Computed values

Crystal & System & Theory & Volume per cation at the transition state [Å3] & Calculated E$_{g}$ (at the transition state) [eV] \\
\hline
polar orthorhombic HfO$_{2}$ with Ce substituting for 6.25% of the cations & (111) film at 0% biaxial strain, one quasi-random Hf30Ce2O64 cell, uniform polarization reversal through the tetragonal structure & r2SCAN+rVV10 & 33.57 & 2.65 \\